r2SCAN meta-GGA gives a (10-10) slab of IrB (No. 187) a γ_surf of 2.0 J/m^2.
r2SCAN meta-GGA predicts that the (221) surface of Ba8Sn3Sb4O24 (Cmmm) (remark: may be polar) has a γ_surf of 1.2 J/m^2.
r2SCAN meta-GGA gives the (010) surface of K2PdAs2S5 (Cmcm) (remark: perhaps lowered by a distortion) a γ_surf of 0.2 J/m^2.
r2SCAN meta-GGA gives a (0001) slab of Nb3AsS6 (No. 193) a γ_surf of 0.1 J/m^2.
r2SCAN meta-GGA gives a (100) slab of pyrite-type PdSb2 a γ_surf of 0.6 J/m^2.
r2SCAN meta-GGA gives a (001) slab of Ta2NbHg (No. 129) a γ_surf of 0.8 J/m^2.
r2SCAN+rVV10 predicts that a (114) slab of CrIn2SnAs4 (No. 121) has a γ_surf of 0.8 J/m^2.
r2SCAN+rVV10 gives a (11-1) slab of CaMo2SiO4(PO4)2 (No. 15) a γ_surf of 1.2 J/m^2.
r2SCAN+rVV10 gives the (101) surface of KPb12MoS14 (P1) a γ_surf of 0.5 J/m^2.
r2SCAN meta-GGA predicts that a (0001) slab of GaTe (No. 160) has a γ_surf of 0.0 J/m^2.
r2SCAN meta-GGA gives the (10-10) surface of TiTa35InSi17C18 (P3m1) a γ_surf of 1.9 J/m^2.
r2SCAN+U+rVV10 predicts that the (100) surface of Na2Co5O10 (C2/m) has a γ_surf of 1.1 J/m^2.
r2SCAN meta-GGA predicts that a (001) slab of Ba5Pt2Ga2O5 (No. 123) has a γ_surf of 0.5 J/m^2.
r2SCAN meta-GGA predicts that the (110) surface of Cs4Na2La2H3F9 (Pm-3m) (remark: may be polar) has a γ_surf of 0.9 J/m^2.
r2SCAN meta-GGA gives a (1-10) slab of Sr7Sn23Sb2O32 (No. 1) (remark: may be polar) a γ_surf of 0.3 J/m^2.
r2SCAN meta-GGA gives the (0001) surface of Zr4SnB2N2 (R3m) a γ_surf of 1.9 J/m^2.
r2SCAN+rVV10 predicts that the (100) surface of InGaS2 (Cmc21) has a γ_surf of 0.9 J/m^2.
r2SCAN meta-GGA predicts that the (118) surface of V3Re2Os2Al (I4/mmm) has a γ_surf of 3.2 J/m^2.
r2SCAN+U+rVV10 gives a (011) slab of VO[BO2F(OH)] (No. 19) a γ_surf of 0.4 J/m^2.
r2SCAN+U+rVV10 gives a (100) slab of SrO2 (No. 13) a γ_surf of 0.6 J/m^2.
r2SCAN meta-GGA predicts that the (010) surface of La3Fe2Sb6 (Cmme) has a γ_surf of 0.6 J/m^2.
r2SCAN meta-GGA predicts that the (11-22) surface of Ta2Co3Al (P63/mmc) has a γ_surf of 2.6 J/m^2.
r2SCAN meta-GGA predicts that a (010) slab of LiAgCd2Ga2S6 (No. 7) has a γ_surf of 0.4 J/m^2.
r2SCAN meta-GGA predicts that a (013) slab of RbKTa2Te2O12 (No. 44) (remark: may be polar) has a γ_surf of 1.1 J/m^2.
r2SCAN+rVV10 predicts that a (021) slab of KLiSc2Te4 (No. 63) has a γ_surf of 0.5 J/m^2.
r2SCAN meta-GGA predicts that a (101) slab of NbV3Re4 (No. 139) has a γ_surf of 3.6 J/m^2.
r2SCAN meta-GGA predicts that a (100) slab of Os2FeSb (No. 225) has a γ_surf of 1.4 J/m^2.
r2SCAN+rVV10 predicts that a (0001) slab of 2H-MoS2 (No. 194) has a γ_surf of 0.2 J/m^2.
r2SCAN meta-GGA gives a (110) slab of Zn7Be24GeTe32 (No. 111) a γ_surf of 0.3 J/m^2.
r2SCAN meta-GGA predicts that a (11-28) slab of Ca3SbBO3 (No. 194) has a γ_surf of 0.9 J/m^2.
r2SCAN meta-GGA predicts that the (001) surface of Ti4AgGa7Al4 (P-42m) has a γ_surf of 1.4 J/m^2.
r2SCAN meta-GGA gives the (0001) surface of AcF3 (P63/mmc) a γ_surf of 0.6 J/m^2.